Calculated properties

Ru substituting for Cu in chalcopyrite CuGaSe2 [I-42d] (1 in 10) was studied in r2SCAN, where its total spin moment per cell equals 3 μ_B and its maximum atom-resolved spin moment equals 1.975 μ_B.